Relaxed structures from a DFT study of Mn on Al's site in ScAl7N8 (Cm)

They can include metastable forms and reference structures, such as a clean host or a free molecule. Learned potentials proposed many of the starting structures, and made any amorphous part.

A periodic cell (Al27MnN32Sc4, atomic moments summing to 3.7 μB), relaxed in r2SCAN:
64
Lattice="-5.0116 6.3218 5.4805 5.0116 6.3218 -5.4805 -5.0257 6.3218 -5.484" pbc="T T T"
Al 0.009 11.052 -8.211
N -0.641 9.481 -7.431
Al -2.521 9.475 -7.324
Al -2.448 12.642 -7.3
N -0.535 12.642 -7.298
N 1.949 6.324 -5.48
Al -5 9.461 -5.459
N -3.042 9.471 -5.466
Sc -0.011 9.479 -5.486
N 2.061 9.476 -5.481
Sc -5.038 12.642 -5.463
N -2.963 12.642 -5.48
Al -5.001 15.824 -5.458
N -3.044 15.812 -5.466
Al -2.458 7.901 -4.516
Al 2.534 7.918 -4.529
N -5.614 7.96 -4.502
N -5.616 10.943 -4.517
Al -2.47 11.072 -4.546
N -0.59 11.157 -4.495
Al -2.47 14.211 -4.545
N -5.617 14.341 -4.517
N -5.616 17.326 -4.501
N -0.593 7.88 -4.418
Al -4.983 11.02 -2.77
Al -4.983 14.263 -2.77
N -3.092 4.728 -2.718
Al 0.035 4.751 -2.696
N 1.941 4.753 -2.714
Al -5.003 7.91 -2.731
N -3.092 7.913 -2.718
Al 0.037 7.89 -2.692
N 1.942 7.888 -2.712
N -3.077 11.039 -2.736
Al 0.016 11.078 -2.735
N -3.077 14.245 -2.735
N -5.654 9.48 -1.951
N -5.538 12.64 -1.972
N -0.627 6.32 -1.914
Al -7.444 12.641 -1.866
Al -2.528 12.642 -1.863
N -0.639 12.641 -1.921
N -0.525 3.146 -1.809
Al -2.44 3.159 -1.823
Al -2.513 6.32 -1.835
Al -7.533 9.488 -1.843
Al -2.44 9.482 -1.822
N -0.526 9.494 -1.808
Al -4.984 6.319 0.028
N -3.032 6.321 0.019
Sc -5.024 9.482 -0.005
N -2.952 9.488 0
Sc -9.965 12.643 -0.015
N -7.874 12.643 -0.012
Mn -5.034 12.646 -0.02
Al -2.47 4.721 0.939
Al -2.471 7.921 0.939
Al -2.479 11.047 0.95
N -5.602 7.802 0.986
Al -7.47 11.06 0.963
N -5.609 11.079 1.06
Al -4.995 7.883 2.746
N -3.084 4.754 2.752
N -3.084 7.886 2.753

A periodic cell (Al27MnN32Sc4, charge -2, atomic moments summing to 3.8 μB), relaxed in r2SCAN with forces of up to 0.30 eV/Å left:
64
Lattice="-5.0116 6.3218 5.4805 5.0116 6.3218 -5.4805 -5.0257 6.3218 -5.484" pbc="T T T"
Al 0.011 11.041 -8.19
N -0.655 9.48 -7.422
Al -2.53 9.478 -7.331
Al -2.455 12.644 -7.313
N -0.545 12.639 -7.304
Al -2.538 15.8 -7.322
N 2.282 6.342 -5.474
Sc -0.018 9.417 -5.474
N -3.042 9.483 -5.478
N 2.07 9.473 -5.464
N -2.942 12.647 -5.484
Al -5.001 15.812 -5.465
N -3.07 15.8 -5.475
Al -4.979 9.483 -5.433
Sc -5.017 12.633 -5.43
Al -2.449 11.066 -4.558
Al -2.445 14.232 -4.552
Al -2.486 7.863 -4.534
Al 2.591 7.925 -4.521
N -5.565 8.014 -4.464
N -5.599 10.95 -4.471
N -0.573 11.145 -4.529
N -5.611 14.334 -4.526
N -5.578 17.273 -4.466
N -0.652 7.866 -4.42
N -3.052 11.045 -2.759
Al 0.026 11.074 -2.765
Al -5.007 14.257 -2.767
N -3.112 4.726 -2.675
Al 0.005 4.754 -2.695
N 1.929 4.756 -2.728
Al -4.989 7.916 -2.711
N -3.09 7.908 -2.697
Al 0.008 7.874 -2.727
N 1.924 7.88 -2.724
Al -4.986 11.05 -2.66
N -3.08 14.244 -2.736
N -5.693 9.452 -1.964
N -0.602 12.649 -2.011
N -5.641 12.688 -2.032
N -0.623 6.323 -1.874
Al -2.48 12.638 -1.867
N -0.529 3.14 -1.781
Al -2.441 3.156 -1.809
Al -2.507 6.318 -1.819
Al -2.435 9.489 -1.824
N -0.522 9.499 -1.82
Al -7.496 12.652 -1.836
Mn -4.873 12.484 -0.112
Al -4.988 6.337 0.025
N -3.033 6.312 0.032
N -2.9 9.467 0.001
Sc -4.998 9.629 -0.043
N -8.049 12.641 -0.012
Sc -0.121 12.646 -0.018
Al -2.465 7.915 0.941
Al -2.444 11.043 0.927
Al -2.454 4.717 0.956
N -5.587 7.84 0.953
Al -7.541 11.085 0.962
N -5.732 11.074 1.139
N -3.094 4.74 2.75
Al -4.99 7.907 2.71
N -3.098 7.909 2.74

A periodic cell (Al27MnN32Sc4, charge -4, atomic moments summing to 2.5 μB), relaxed in r2SCAN with forces of up to 0.17 eV/Å left:
64
Lattice="-5.0116 6.3218 5.4805 5.0116 6.3218 -5.4805 -5.0257 6.3218 -5.484" pbc="T T T"
Al 0.021 11.032 -8.188
N -0.697 9.507 -7.441
Al -2.549 9.468 -7.33
Al -2.453 12.642 -7.326
N -0.543 12.642 -7.319
Al -2.548 15.816 -7.331
N -3.117 6.321 -5.477
Sc 0.033 9.275 -5.535
N -3.061 9.471 -5.491
N 2.137 9.501 -5.457
N -2.918 12.642 -5.499
N -3.06 15.813 -5.492
N 2.428 6.32 -5.372
Al -4.987 9.502 -5.429
Sc -4.993 12.642 -5.394
Al -4.986 15.783 -5.428
Al -2.407 11.037 -4.593
N -0.541 11.111 -4.578
Al -2.406 14.247 -4.592
Al -2.518 7.852 -4.534
Al 2.599 7.942 -4.51
N -5.551 8.043 -4.452
N -5.552 17.241 -4.452
N -0.701 7.834 -4.383
N -5.58 10.97 -4.447
N -5.579 14.314 -4.446
N -2.991 10.977 -2.819
Al -0.035 11.06 -2.786
N -2.991 14.307 -2.819
N -3.1 4.743 -2.673
Al -0.005 4.772 -2.723
N 1.913 4.754 -2.719
Al -4.99 7.931 -2.707
N -3.1 7.899 -2.673
Al -0.004 7.867 -2.722
N 1.914 7.886 -2.719
Al -4.939 11.091 -2.587
Al -4.939 14.194 -2.586
N -5.841 12.642 -2.058
N -5.707 9.456 -1.96
N -0.657 12.642 -2.029
Al -2.428 3.161 -1.817
N -0.524 3.162 -1.791
Al -2.498 6.321 -1.804
N -0.618 6.32 -1.847
Al -2.425 9.479 -1.818
N -0.522 9.478 -1.79
Al -7.625 12.643 -1.824
Al -2.646 12.642 -1.822
Mn -4.729 12.642 -0.385
Sc -4.977 9.687 -0.052
Al -4.973 6.32 0.015
N -3.015 6.32 0.043
N -2.873 9.46 0.023
Sc -0.241 12.642 -0.021
N -5.552 7.85 0.902
Al -7.531 11.111 0.947
Al -2.439 4.73 0.981
Al -2.438 7.91 0.98
Al -2.413 11.02 0.97
N -5.714 11.127 1.098
N -3.159 4.724 2.739
Al -5.047 7.903 2.694
N -3.159 7.917 2.739

A periodic cell (Al27MnN32Sc4, charge -3, atomic moments summing to 3.1 μB), relaxed in r2SCAN with forces of up to 0.16 eV/Å left:
64
Lattice="-5.0116 6.3218 5.4805 5.0116 6.3218 -5.4805 -5.0257 6.3218 -5.484" pbc="T T T"
Al -0.028 11.042 -8.202
N -0.657 9.474 -7.423
Al -2.528 9.477 -7.33
Al -2.452 12.646 -7.31
N -0.548 12.648 -7.304
Al -2.532 15.799 -7.305
N 2.377 6.416 -5.522
Sc -0.015 9.403 -5.482
N -3.032 9.478 -5.475
N 2.074 9.49 -5.467
N -2.929 12.655 -5.478
N -3.131 15.793 -5.486
Al -4.967 9.491 -5.425
Sc -5 12.624 -5.439
Al -2.481 7.837 -4.55
Al -2.44 11.065 -4.564
Al -2.441 14.259 -4.565
Al 2.608 7.958 -4.522
N -5.586 10.96 -4.453
N -0.565 11.141 -4.543
N -5.595 14.305 -4.513
N -5.637 17.273 -4.47
N -0.642 7.849 -4.433
N -5.556 8.04 -4.445
N -3.038 11.046 -2.77
Al 0.044 11.073 -2.778
Al -5.005 14.242 -2.752
N -3.077 14.258 -2.751
N -3.155 4.725 -2.666
Al 0 4.759 -2.735
N 1.926 4.757 -2.685
Al -4.984 7.931 -2.699
N -3.086 7.896 -2.717
Al 0.012 7.87 -2.738
N 1.929 7.881 -2.729
Al -4.977 11.066 -2.601
N -0.588 12.645 -2.044
N -5.627 12.699 -1.983
N -0.627 6.322 -1.879
N -5.685 9.452 -1.924
Al -2.42 9.473 -1.853
Al -2.469 12.654 -1.897
N -0.527 3.143 -1.778
Al -2.442 3.165 -1.816
Al -2.514 6.311 -1.827
N -0.514 9.499 -1.849
Al -7.478 12.654 -1.817
Al -4.99 6.348 0.023
N -3.033 6.299 0.029
N -2.812 9.398 -0.044
Al -0.041 9.487 0.016
Sc -4.91 9.696 0.001
Mn -4.731 12.339 0.047
N -8.106 12.646 -0.024
Sc -0.206 12.653 -0.024
N -5.582 7.859 0.944
Al -2.445 7.89 0.937
Al -7.639 11.081 0.948
Al -2.575 11.06 0.884
Al -2.441 4.721 0.961
N -5.865 11.073 1.156
Al -4.982 7.91 2.7
N -3.09 7.908 2.734
N -3.077 4.74 2.751

A periodic cell (Al27MnN32Sc4, charge -3, atomic moments summing to 4.3 μB), relaxed in r2SCAN with forces of up to 0.34 eV/Å left:
64
Lattice="-5.0116 6.3218 5.4805 5.0116 6.3218 -5.4805 -5.0257 6.3218 -5.484" pbc="T T T"
Al -0.041 11.039 -8.199
N -0.653 9.456 -7.422
Al -2.526 9.482 -7.341
Al -2.436 12.666 -7.29
N -0.532 12.658 -7.295
N 2.355 6.395 -5.502
Sc -0.02 9.425 -5.479
N -3.032 9.484 -5.473
N 2.059 9.486 -5.454
Sc -5.02 12.614 -5.489
N -2.954 12.648 -5.471
N -3.136 15.788 -5.482
Al -4.971 9.481 -5.429
Al -2.492 7.845 -4.553
Al -2.451 11.072 -4.555
Al -2.471 14.243 -4.557
Al 2.607 7.955 -4.512
N -5.598 10.958 -4.48
N -0.573 11.148 -4.53
N -5.592 14.287 -4.514
N -5.624 17.269 -4.476
N -0.643 7.865 -4.437
N -5.557 8.041 -4.424
Al 0.049 4.658 -2.828
Al 0.049 11.09 -2.768
N -3.17 4.714 -2.664
N 1.993 4.793 -2.671
Al -4.971 7.947 -2.676
N -3.075 7.892 -2.724
Al 0.024 7.862 -2.739
N 1.945 7.899 -2.715
Al -4.987 11.042 -2.698
N -3.056 11.052 -2.747
Al -5.006 14.22 -2.748
N -3.088 14.252 -2.74
N -5.589 12.641 -1.953
N -0.575 12.68 -2.049
Al -2.492 6.296 -1.851
N -0.603 6.28 -1.937
N -5.641 9.491 -1.89
Al -2.411 9.465 -1.863
N -0.503 9.498 -1.858
Al -2.451 12.667 -1.889
Al -2.454 3.162 -1.806
Al -7.515 9.49 -1.811
Al -7.467 12.638 -1.806
N -0.557 3.139 -1.74
N -2.802 9.402 -0.073
Al -4.979 6.34 0.019
N -3.02 6.301 0.018
Al -0.046 9.477 0.013
N -8.125 12.662 -0.029
Sc -0.206 12.663 -0.024
Sc -4.944 9.649 0.144
Mn -4.811 12.467 0.059
N -5.625 7.809 0.935
Al -2.447 7.903 0.935
Al -2.57 11.023 0.901
Al -7.686 11.088 0.947
Al -2.451 4.721 0.956
N -5.918 11.155 1.094
N -3.047 7.88 2.749
Al -4.949 7.982 2.665
N -3.067 4.74 2.753

A periodic cell (Al27MnN32Sc4, charge -1, atomic moments summing to 4.5 μB), relaxed in r2SCAN:
64
Lattice="-5.0116 6.3218 5.4805 5.0116 6.3218 -5.4805 -5.0257 6.3218 -5.484" pbc="T T T"
Al 0.023 11.038 -8.196
N -0.646 9.473 -7.423
Al -2.524 9.477 -7.325
Al -2.452 12.642 -7.307
N -0.539 12.642 -7.304
Al -2.523 15.808 -7.325
Mn 0.063 6.32 -5.48
N 2.218 6.32 -5.468
Al -4.987 9.474 -5.459
N -3.049 9.486 -5.474
Sc -0.017 9.451 -5.478
N 2.065 9.47 -5.476
Sc -5.03 12.642 -5.465
N -2.956 12.642 -5.481
Al -4.986 15.81 -5.458
N -3.048 15.798 -5.474
Al -2.502 7.884 -4.529
Al 2.581 7.917 -4.528
N -5.575 8.01 -4.471
N -5.615 10.952 -4.523
Al -2.467 11.069 -4.545
N -0.589 11.151 -4.511
Al -2.467 14.216 -4.544
N -5.615 14.333 -4.522
N -5.574 17.274 -4.47
N -0.657 7.899 -4.409
Al -5.004 11.045 -2.76
Al 0.029 11.073 -2.752
Al -5.003 14.239 -2.76
N -3.092 4.725 -2.698
Al 0.02 4.748 -2.712
N 1.936 4.754 -2.72
Al -4.989 7.924 -2.716
N -3.092 7.916 -2.698
Al 0.02 7.892 -2.712
N 1.936 7.886 -2.72
N -3.083 11.047 -2.734
N -3.083 14.236 -2.734
N -5.601 12.642 -1.999
N -0.605 12.642 -1.986
N -0.624 6.32 -1.913
N -5.657 9.489 -1.943
Al -2.485 12.641 -1.856
N -0.528 3.139 -1.807
Al -2.441 3.152 -1.82
Al -2.509 6.32 -1.833
Al -2.44 9.489 -1.82
N -0.527 9.5 -1.807
Al -7.474 12.642 -1.842
Al -4.988 6.32 0.023
N -3.036 6.32 0.021
Sc -5.029 9.511 0.003
N -2.946 9.492 0.004
N -8.01 12.642 -0.01
Sc -0.077 12.642 -0.01
Al -2.467 4.719 0.939
Al -2.467 7.922 0.939
N -5.6 7.811 0.969
Al -2.43 11.045 0.952
Al -7.513 11.078 0.951
N -5.668 11.063 1.071
N -3.086 4.741 2.743
Al -4.982 7.89 2.728
N -3.086 7.9 2.744

A periodic cell (Al27MnN32Sc4, charge +1, atomic moments summing to 2.8 μB), relaxed in r2SCAN with forces of up to 0.13 eV/Å left:
64
Lattice="-5.0116 6.3218 5.4805 5.0116 6.3218 -5.4805 -5.0257 6.3218 -5.484" pbc="T T T"
Al 0.015 11.055 -8.215
N -0.63 9.487 -7.42
Al -2.515 9.474 -7.324
Al -2.437 12.642 -7.296
N -0.528 12.642 -7.303
N 1.895 6.32 -5.479
Al -4.995 9.464 -5.461
N -3.024 9.464 -5.462
Sc -0.021 9.473 -5.484
N 2.044 9.478 -5.486
Sc -5.032 12.642 -5.453
N -2.956 12.642 -5.479
Al -4.995 15.82 -5.462
N -3.024 15.821 -5.462
Al -2.49 7.878 -4.525
Al 2.533 7.932 -4.526
N -5.622 7.966 -4.506
N -5.616 10.944 -4.509
Al -2.466 11.073 -4.545
N -0.583 11.148 -4.499
Al -2.466 14.211 -4.545
N -5.616 14.34 -4.509
N -5.622 17.318 -4.506
N -0.575 7.76 -4.446
Al -4.974 11.011 -2.77
Al -4.974 14.274 -2.769
N -3.082 4.731 -2.727
Al 0.049 4.768 -2.674
N 1.945 4.754 -2.715
Al -4.997 7.907 -2.734
N -3.082 7.909 -2.727
Al 0.049 7.871 -2.674
N 1.945 7.887 -2.715
N -3.077 11.039 -2.738
Al 0.021 11.082 -2.735
N -3.078 14.245 -2.738
N -0.626 6.32 -1.904
N -5.641 9.476 -1.94
Al -7.46 12.642 -1.857
N -5.519 12.642 -1.905
Al -2.538 12.642 -1.875
N -0.653 12.642 -1.927
Al -2.444 3.161 -1.828
N -0.525 3.158 -1.827
Al -2.513 6.32 -1.83
Al -7.526 9.489 -1.844
Al -2.443 9.479 -1.828
N -0.524 9.482 -1.827
Al -4.979 6.32 0.024
N -3.031 6.32 0.019
Sc -5.032 9.489 -0.004
N -2.967 9.484 -0.005
Sc -9.994 12.642 -0.021
N -7.916 12.642 -0.018
Mn -5.046 12.642 -0.006
Al -2.474 4.723 0.939
Al -2.473 7.917 0.939
N -5.594 7.814 0.982
Al -2.479 11.03 0.955
Al -7.502 11.085 0.955
N -5.586 11.202 1.035
Al -4.99 7.88 2.746
N -3.076 4.755 2.756
N -3.076 7.885 2.756

A periodic cell (Al27MnN32Sc4, charge +3, atomic moments summing to 1 μB), relaxed in r2SCAN with forces of up to 0.14 eV/Å left:
64
Lattice="-5.0116 6.3218 5.4805 5.0116 6.3218 -5.4805 -5.0257 6.3218 -5.484" pbc="T T T"
Al 0.017 11.052 -8.215
N -0.628 9.494 -7.406
Al -2.514 9.467 -7.318
Al -2.426 12.636 -7.302
N -0.518 12.636 -7.307
Mn 0.039 6.313 -5.456
Al -4.994 9.478 -5.458
N -3.019 9.465 -5.462
Sc -0.029 9.483 -5.484
N 2.035 9.487 -5.484
N -2.968 12.636 -5.49
Al -4.994 15.792 -5.459
N -3.019 15.808 -5.461
N 1.841 6.313 -5.447
Al -2.471 11.076 -4.551
Al -2.471 14.196 -4.55
N -0.559 7.663 -4.518
Al -2.56 7.872 -4.543
N -5.624 7.983 -4.505
Al 2.55 7.982 -4.505
N -5.609 10.967 -4.481
N -0.581 11.145 -4.493
N -5.61 14.304 -4.482
N -5.624 17.287 -4.505
N -3.075 4.719 -2.74
N 1.945 4.743 -2.72
Al 0.071 4.752 -2.672
Al -4.994 7.897 -2.734
N -3.075 7.909 -2.74
Al 0.071 7.876 -2.674
N 1.945 7.885 -2.719
Al -4.964 10.969 -2.749
N -3.081 11.035 -2.729
Al 0.026 11.074 -2.731
N -3.081 14.235 -2.729
Al -4.964 14.302 -2.749
N -0.643 6.314 -1.98
N -5.639 9.456 -1.925
Al -2.519 12.635 -1.922
N -0.656 12.636 -1.928
Al -2.445 3.161 -1.826
N -0.523 3.164 -1.837
Al -2.537 6.314 -1.849
Al -7.525 9.483 -1.837
Al -2.445 9.465 -1.825
N -0.523 9.463 -1.838
Al -7.521 12.635 -1.815
N -5.499 12.635 -1.714
Al -4.973 6.313 0.019
N -3.018 6.314 0.008
Sc -0.017 6.313 0
Sc -5.04 9.466 -0.003
N -2.977 9.462 -0.003
N -7.981 12.637 0.002
Sc -0.009 12.636 -0.005
Al -2.474 4.732 0.945
Al -2.475 7.896 0.945
Al -7.571 11.079 0.938
N -5.593 7.804 0.987
Al -2.461 10.967 0.976
N -5.571 11.284 0.964
Al -4.986 7.876 2.749
N -3.062 4.756 2.769
N -3.063 7.871 2.769

A periodic cell (Al27MnN32Sc4, charge +4), relaxed in r2SCAN with forces of up to 0.12 eV/Å left:
64
Lattice="-5.0116 6.3218 5.4805 5.0116 6.3218 -5.4805 -5.0257 6.3218 -5.484" pbc="T T T"
Al 0.047 10.978 -8.274
N -0.636 9.5 -7.407
N -0.499 12.778 -7.386
Al -2.517 9.48 -7.341
Al -2.535 12.653 -7.321
Al -2.641 15.794 -7.332
N 2.023 6.33 -5.454
Sc 4.975 6.321 -5.479
N -3.036 9.486 -5.464
Sc 0 9.489 -5.48
N 2.094 9.465 -5.473
Al -4.945 9.564 -5.502
N -2.934 12.645 -5.501
Al -4.981 15.789 -5.458
N -2.995 15.805 -5.481
Al 0.036 6.313 -5.444
Al -2.455 7.88 -4.642
N -0.608 7.807 -4.491
Al 2.439 7.913 -4.519
N -5.613 10.951 -4.476
Al -2.449 11.083 -4.547
N -0.574 11.17 -4.506
Al -2.471 14.207 -4.526
N -5.595 14.313 -4.492
N -5.607 17.288 -4.522
N -5.551 8.051 -4.334
Al -4.944 11.127 -2.771
N -3.089 4.718 -2.728
Al 0.023 4.757 -2.737
N 1.945 4.763 -2.721
Mn -4.979 7.914 -2.739
N -3.244 7.932 -2.735
Al -0.005 7.88 -2.734
N 1.906 7.888 -2.724
N -3.071 11.054 -2.73
Al 0.029 11.088 -2.735
Al -4.99 14.242 -2.727
N -3.088 14.234 -2.729
N -5.579 9.366 -2.074
N -0.657 6.325 -1.935
N -0.615 12.64 -1.927
Al -2.436 3.136 -1.828
N -0.518 3.152 -1.809
Al -2.506 6.233 -1.794
N -0.53 9.478 -1.829
Al -2.413 9.574 -1.768
Al -7.469 12.642 -1.827
N -5.542 12.625 -1.8
Al -2.499 12.667 -1.843
N -3.03 6.319 0.02
Sc -0.003 6.328 0.003
Sc -5.053 9.477 -0.006
N -2.984 9.476 0
N -8.009 12.637 -0.001
Al -4.946 6.349 0.109
Al -2.474 11.039 0.949
Al -7.475 11.086 0.939
Al -2.471 4.715 0.957
N -5.594 7.834 1.003
Al -2.454 7.923 0.954
N -5.588 11.143 0.983
N -3.061 4.743 2.762
Al -4.959 7.882 2.761
N -3.059 7.884 2.758

A periodic cell (Al27MnN32Sc4, charge +4, atomic moments summing to 1.8 μB), relaxed in r2SCAN with forces of up to 0.11 eV/Å left:
64
Lattice="-5.0116 6.3218 5.4805 5.0116 6.3218 -5.4805 -5.0257 6.3218 -5.484" pbc="T T T"
Al 0.048 11.004 -8.275
N -0.634 9.498 -7.435
N -0.491 12.74 -7.361
Al -2.527 9.487 -7.322
Al -2.516 12.657 -7.316
Al -2.613 15.788 -7.333
N 2.012 6.329 -5.454
Al -4.944 9.54 -5.48
N -3.029 9.487 -5.461
Sc -0.018 9.484 -5.49
N 2.074 9.466 -5.468
N -2.937 12.645 -5.494
Al -4.98 15.794 -5.469
N -2.997 15.802 -5.478
Al 0.034 6.321 -5.443
Al -2.473 7.877 -4.613
N -0.613 7.808 -4.486
Al 2.458 7.912 -4.516
N -5.608 10.951 -4.476
Al -2.455 11.083 -4.541
N -0.574 11.171 -4.508
Al -2.47 14.208 -4.53
N -5.592 14.317 -4.496
N -5.607 17.287 -4.524
N -5.581 8.039 -4.367
Al -4.941 11.105 -2.764
N -3.082 4.715 -2.727
Al 0.024 4.756 -2.734
N 1.951 4.763 -2.715
Mn -4.985 7.917 -2.736
N -3.201 7.933 -2.735
Al 0.004 7.889 -2.733
N 1.909 7.886 -2.721
N -3.062 11.059 -2.723
Al 0.032 11.078 -2.74
Al -4.991 14.233 -2.732
N -3.075 14.237 -2.725
N -5.615 9.395 -2.057
N -0.66 6.328 -1.947
N -0.617 12.652 -1.949
Al -2.438 3.145 -1.813
N -0.51 3.156 -1.799
Al -2.518 6.253 -1.808
Al -2.428 9.548 -1.778
N -0.533 9.481 -1.829
Al -7.466 12.633 -1.826
N -5.535 12.624 -1.807
Al -2.514 12.658 -1.835
N -3.02 6.321 0.02
Sc -0.009 6.327 -0.008
Sc -5.049 9.483 -0.006
N -2.976 9.481 0.01
N -8.006 12.634 -0.006
Sc -0.036 12.636 -0.012
Al -4.948 6.349 0.088
Al -2.477 11.044 0.949
Al -7.484 11.082 0.937
Al -2.474 4.712 0.955
N -5.585 7.832 1.001
Al -2.461 7.924 0.953
N -5.588 11.149 0.986
N -3.063 4.742 2.763
Al -4.963 7.902 2.755
N -3.05 7.887 2.765

A periodic cell (Al27MnN32Sc4, charge +2, atomic moments summing to 1.9 μB), relaxed in r2SCAN with forces of up to 0.16 eV/Å left:
64
Lattice="-5.0116 6.3218 5.4805 5.0116 6.3218 -5.4805 -5.0257 6.3218 -5.484" pbc="T T T"
Al 0.044 11.006 -8.255
N -0.634 9.496 -7.416
Al -2.518 9.485 -7.329
Al -2.5 12.649 -7.313
N -0.516 12.701 -7.342
Al -2.589 15.792 -7.334
N 2.002 6.332 -5.457
Al -4.959 9.539 -5.47
N -3.037 9.487 -5.466
Sc -0.003 9.484 -5.482
N 2.083 9.471 -5.471
N -2.941 12.648 -5.492
Al -4.988 15.798 -5.464
N -3.016 15.804 -5.482
Al 0.031 6.32 -5.448
Al -2.475 7.886 -4.593
N -0.61 7.808 -4.492
Al 2.485 7.915 -4.519
N -5.604 10.98 -4.495
Al -2.457 11.084 -4.545
N -0.578 11.165 -4.505
Al -2.468 14.212 -4.531
N -5.602 14.321 -4.494
N -5.606 17.29 -4.512
N -5.588 8.023 -4.405
Al -4.955 11.092 -2.771
N -3.081 4.715 -2.728
Al 0.022 4.758 -2.731
N 1.94 4.762 -2.721
Mn -5.006 7.919 -2.734
N -3.164 7.917 -2.729
Al 0.004 7.879 -2.736
N 1.912 7.884 -2.722
N -3.071 11.057 -2.728
Al 0.029 11.084 -2.737
Al -4.986 14.242 -2.733
N -3.08 14.237 -2.726
N -5.626 9.419 -2.011
N -0.659 6.326 -1.944
N -0.617 12.645 -1.933
Al -2.434 3.146 -1.822
N -0.516 3.154 -1.803
Al -2.525 6.274 -1.816
Al -2.437 9.53 -1.799
N -0.536 9.477 -1.833
Al -7.461 12.64 -1.829
N -5.539 12.626 -1.814
Al -2.502 12.656 -1.842
N -3.034 6.322 0.021
Sc -0.003 6.338 -0.009
Sc -5.029 9.482 0.01
N -2.966 9.484 0.002
N -7.988 12.638 -0.005
Sc -0.013 12.632 -0.007
Al -4.959 6.341 0.076
Al -2.461 4.726 0.947
Al -2.469 11.047 0.947
Al -7.479 11.078 0.939
N -5.593 7.827 0.999
Al -2.458 7.921 0.952
N -5.594 11.15 0.986
N -3.065 4.745 2.758
Al -4.966 7.889 2.757
N -3.062 7.887 2.761

A periodic cell (Al27MnN32Sc4, atomic moments summing to 3.7 μB), relaxed in r2SCAN with forces of up to 0.11 eV/Å left:
64
Lattice="-5.0116 6.3218 5.4805 5.0116 6.3218 -5.4805 -5.0257 6.3218 -5.484" pbc="T T T"
Al 0.029 11.013 -8.221
N -0.641 9.466 -7.422
Al -2.521 9.482 -7.33
Al -2.447 12.631 -7.298
N -0.521 12.546 -7.248
Sc -5.028 6.328 -5.477
Al 0.022 6.324 -5.46
N 1.978 6.328 -5.463
Al -4.987 9.511 -5.48
N -3.036 9.489 -5.47
Sc -0.022 9.489 -5.486
N 2.05 9.494 -5.486
N -2.961 12.645 -5.48
Al -4.998 15.807 -5.454
N -3.045 15.804 -5.467
Al -2.471 7.887 -4.563
N -5.617 8.026 -4.573
N -0.59 7.812 -4.489
Al 2.544 7.929 -4.55
N -5.606 10.989 -4.505
Al -2.472 11.082 -4.535
N -0.595 11.148 -4.473
Al -2.472 14.21 -4.538
N -5.61 14.321 -4.496
N -5.613 17.291 -4.493
N -3.078 4.717 -2.734
Al 0.026 4.763 -2.744
N 1.935 4.758 -2.722
Mn -4.991 7.891 -2.714
N -3.058 7.901 -2.722
Al 0.042 7.883 -2.735
N 1.962 7.888 -2.722
Al -4.99 11.077 -2.746
N -3.082 11.055 -2.723
Al 0.024 11.083 -2.723
Al -4.988 14.242 -2.739
N -3.079 14.239 -2.726
N -0.635 6.326 -1.948
N -5.667 9.569 -1.922
N -0.628 12.644 -1.932
Al -2.437 3.159 -1.828
N -0.523 3.173 -1.839
Al -2.516 6.292 -1.83
Al -7.537 9.501 -1.84
Al -2.441 9.502 -1.812
N -0.525 9.476 -1.823
Al -7.46 12.646 -1.832
Al -2.508 12.65 -1.838
N -5.543 12.663 -1.828
N -3.03 6.321 0.022
Sc -0.008 6.334 -0.01
Sc -5.027 9.48 -0.011
N -2.95 9.486 0.002
N -7.963 12.642 -0.008
Al -4.98 6.309 0.056
Al -2.463 4.729 0.946
Al -2.466 7.919 0.946
Al -7.476 11.076 0.936
Al -2.469 11.053 0.946
N -5.605 7.805 0.99
N -5.596 11.159 0.981
Al -4.987 7.886 2.749
N -3.083 4.761 2.754
N -3.079 7.89 2.755

A periodic cell (Al27MnN32Sc4, charge -2, atomic moments summing to 3.9 μB), relaxed in r2SCAN with forces of up to 0.15 eV/Å left:
64
Lattice="-5.0116 6.3218 5.4805 5.0116 6.3218 -5.4805 -5.0257 6.3218 -5.484" pbc="T T T"
Al 0.016 11.001 -8.22
N -0.647 9.437 -7.436
Al -2.523 9.482 -7.338
Al -2.465 12.617 -7.304
Al -2.559 15.83 -7.323
N -0.623 12.406 -7.235
N 1.973 6.319 -5.463
N -3.022 9.497 -5.477
Sc -0.026 9.534 -5.498
N 2.042 9.501 -5.484
N -2.998 12.654 -5.471
Al -5.01 15.813 -5.458
N -3.075 15.803 -5.453
Sc -5.015 6.349 -5.433
Al -4.989 9.482 -5.448
Al -2.429 7.896 -4.555
N -5.641 8.015 -4.573
N -0.54 7.824 -4.539
Al 2.554 7.928 -4.531
N -5.602 10.982 -4.507
Al -2.463 11.1 -4.537
N -0.59 11.199 -4.482
Al -2.496 14.213 -4.526
N -5.609 14.318 -4.498
N -5.612 17.288 -4.491
Al 0.022 4.742 -2.77
N -2.866 7.918 -2.759
Al 0.008 7.886 -2.753
N -3.075 4.723 -2.735
N 1.914 4.736 -2.74
N 1.922 7.886 -2.717
Al -4.996 11.071 -2.743
N -3.079 11.057 -2.721
Al 0.013 11.108 -2.732
Al -4.991 14.232 -2.742
N -3.091 14.239 -2.705
Mn -4.95 7.896 -2.509
N -0.601 6.301 -1.961
Al -2.493 6.332 -1.856
N -5.761 9.666 -1.914
N -0.629 12.648 -1.898
Al -2.439 3.167 -1.819
N -0.528 3.174 -1.823
Al -2.424 9.47 -1.829
N -0.496 9.5 -1.826
Al -7.459 12.643 -1.836
Al -2.506 12.646 -1.825
N -5.546 12.669 -1.841
Sc -4.997 9.372 -0.081
N -2.987 6.311 0.017
Sc -0.031 6.323 -0.019
Al -4.975 6.408 -0.028
N -2.897 9.498 0.001
N -7.939 12.649 -0.011
Al -4.984 12.625 0.01
Al -2.461 4.728 0.949
Al -2.466 7.921 0.929
Al -7.458 11.068 0.925
Al -2.465 11.052 0.943
N -5.59 11.136 0.959
N -5.657 7.795 1.058
N -3.109 4.785 2.742
N -3.087 7.888 2.749
Al -5.002 7.885 2.77
